wurtzite beryllium telluride by r2SCAN+rVV10 → energy of formation -0.45 eV per atom
Sr8La4Cu3O6N6 (Immm) by DFT-r2SCAN → energy of formation -1.86 eV per atom
Zn3(SeH)2Se2 (Fdd2) by r2SCAN+rVV10 → energy of formation -0.54 eV per atom
Co2HfGa (Fm-3m) by DFT-r2SCAN → energy of formation -0.46 eV per atom
LaCoN2 (P4/nmm) by DFT-r2SCAN → energy of formation -0.72 eV per atom
NaLiCaMo6Se8 (P1) by DFT-r2SCAN → energy of formation -0.93 eV per atom
Mg5Zn14ScO(OH)20F19 (P1) by DFT-r2SCAN → energy of formation -2.06 eV per atom
Sc3Cu2Ga (Fd-3m) by DFT-r2SCAN → energy of formation -0.36 eV per atom
K3PtO4 (P4/mmm) by DFT-r2SCAN → energy of formation -1.18 eV per atom
Y3Zr2Sn2Sb (Cmcm) by DFT-r2SCAN → energy of formation -0.86 eV per atom
ThCoGa (C2/m) by DFT-r2SCAN → energy of formation -0.47 eV per atom
Nb2PdSe6 (Cc) by r2SCAN+rVV10 → energy of formation -0.80 eV per atom
Ce3Si3N (Cmcm) by DFT-r2SCAN → energy of formation -0.87 eV per atom
SrCe2O2 (I4/mmm) by DFT-r2SCAN → energy of formation -2.37 eV per atom
CsTi24B24O8N8 (P-6m2) by r2SCAN+rVV10 → energy of formation -1.74 eV per atom
RbSr3Cu11AuO16 (Imm2) by DFT-HSE06 → energy of formation -1.08 eV per atom
Ce8Pt2ZrO20 (P1) by r2SCAN+U → energy of formation -3.32 eV per atom
CuBe3AlO5 (R3m) by DFT-r2SCAN → energy of formation -2.70 eV per atom
YScZrPbB3N (P-6m2) by DFT-r2SCAN → energy of formation -1.04 eV per atom
Si2P2H7 (P-1) by DFT-r2SCAN → energy of formation -0.01 eV per atom
Ba2Au2Si (Cmcm) by DFT-r2SCAN → energy of formation -0.69 eV per atom
Mg3W2O10 (C2/c) by r2SCAN+U → energy of formation -2.35 eV per atom
Sr4Cu2MgTe2Se2F4 (P-4m2) by DFT-HSE06 → energy of formation -2.41 eV per atom
FeNiAs2 (Pmma) by DFT-r2SCAN → energy of formation -0.18 eV per atom
Cu2HgO4 (P-1) by DFT-r2SCAN → energy of formation -0.48 eV per atom
BaHf2N3 (Cmcm) by DFT-r2SCAN → energy of formation -1.56 eV per atom
FeNb2O6 (P42/mnm) by r2SCAN+U → energy of formation -2.69 eV per atom
Cd4AuAl(BF4)4F12 (P-1) by r2SCAN+rVV10 → energy of formation -2.66 eV per atom
Lu2NiSi6 (Cmmm) by DFT-r2SCAN → energy of formation -0.47 eV per atom
TlAsTeO6 (P-31c) by DFT-r2SCAN → energy of formation -1.14 eV per atom
Dy3CdO2(BH4)2Br4F (P3) by r2SCAN+rVV10 → energy of formation -1.52 eV per atom
ordered Mg0.5Cd0.25Zn0.25Se (I-42m) by r2SCAN+rVV10 → energy of formation -1.11 eV per atom